{"formula": "TaCu2Al", "sg": "P4mm", "case": "(110) surface, 6.0 Å film", "xc": "PBEsol", "surface formation energy [J/m^2]": 2.15}
{"formula": "BaSbAs", "sg": "P3m1", "case": "(11-20) surface, 12.0 Å film", "xc": "r²SCAN", "surface formation energy [J/m^2]": 0.26}